When an Ru adatom on the (0001) surface of hcp Ru (supercell enlarged to 150 sites, unreconstructed) is calculated with PBEsol (remark: not checked against measurements), the formation energy (against the bulk) is 1.57 eV.

When Cl_i defect in amorphous In-Ga-Zn oxide, cation ratio In:Ga:Zn = 1:1:4 (three-coordinate chloride site when q = -1, r(Zn–Cl) = 2.39, 2.46 and 2.66 Å, E_C − E_F = 0, ½Cl2 reference state) is calculated with HSE06 (remark: a learned potential made the glass; not checked against measurements; one site in one model), the formation energy (charge -1) is -0.80 eV.

When O_i defect in amorphous In-Ga-Zn oxide, cation ratio In:Ga:Zn = 1:3:2 (site-averaged, E_F at the CBM, relative to ½O2) is calculated with HSE06 (remark: a learned potential made the glass; not checked against measurements, and a related check on crystals missed), the formation energy (charge 0) is 1.02 eV and the formation energy (charge -2) is -1.54 eV.

We ran r2SCAN+rVV10//rev-vdW-DF2 on AlH(CH3)2I adsorbate on Al3Ti(110), Al-terminated (remark: the same calculation in rev-vdW-DF2 missed its lab check; a bond is so stretched that an adsorbate may be little more than its pieces; some starts fell apart, so it may be short-lived) and found that its formation energy (against Al(s), CH4(g), HI(g) and H2(g)) is -1.33 eV.

When interstitial H near the a-Al2O3/a-SiO2 interface (depth of 0.3 Å in amorphous SiO2 from interface 2, 1 O neighbor(s) in charge state +1, 1 Al neighbor(s) in charge state -1, E_F = E_VBM of a-Al2O3, referenced to molecular H2) is calculated with r²SCAN (remark: one site in one model; a lower state of another sort isn't counted; the H stays a proton, with its electrons on the stack's own atoms; not checked against measurements), the formation energy (charge 0) is 2.30 eV.

When Ir(Me-amd) adsorbed on Si-terminated IrSi(011) (axes b < a < c) (Me-amd: N,N'-dimethylacetamidinate) is calculated with optB88-vdW//rev-vdW-DF2 (remark: the same calculation in rev-vdW-DF2 missed its lab check), the formation energy (against Ir(s), CH4(g), NH3(g) and H2(g)) is 3.16 eV.

When Al/Ni-terminated NiAl(110) with adsorbed CH3NH is calculated with rev-vdW-DF2 (remark: this method missed its lab check), the formation energy (against CH4(g), NH3(g) and H2(g)) is 0.49 eV.

We ran rev-vdW-DF2 on Cu(CH3N(CH3)CH2CH(CH2)O) adsorbed on Al-terminated θ-CuAl2(001) (remark: this method missed its lab check) and found that its formation energy (against Cu(s), CH4(g), H2O(g), NH3(g) and H2(g)) is 2.91 eV.

We ran optB88-vdW//rev-vdW-DF2 on the SiF2CH3 adsorbate on Mo(110) (remark: the same calculation in rev-vdW-DF2 missed its lab check) and found that its formation energy (against CH4(g), SiH4(g), HF(g) and H2(g)) is -3.70 eV.

When Rh(CH2CHCHCH2)Cp adsorbed on Rh(211) precovered with 11.2 H per nm² (supercell area of 1.78 nm²) is calculated with r2SCAN+rVV10//rev-vdW-DF2 (remark: the same calculation in rev-vdW-DF2 missed its lab check on clean surfaces; the slab's lower magnetic state isn't used), the formation energy (against Rh(CH2CHCHCH2)Cp(g)) is -3.46 eV.

When Cl on O's site in amorphous InGaZnO4 of low density (5.24 g/cm³) (at an O site originally bonded to Ga at 1.82 Å, In at 2.15 Å, In at 2.19 Å, Fermi level at the conduction band minimum, against ½Cl2 and ½O2) is calculated with HSE06 (remark: a learned potential made the glass; not checked against measurements; one site in one model), the formation energy (charge +1) is 1.42 eV.

When Al(N(CH3)2)(acac) adsorbed on Al/Sc-terminated Al3Sc(111) (acac: acetylacetonate) is calculated with r2SCAN+rVV10//rev-vdW-DF2 (remark: the same calculation in rev-vdW-DF2 missed its lab check), the formation energy (against Al(s), CH4(g), H2O(g), NH3(g) and H2(g)) is 4.39 eV.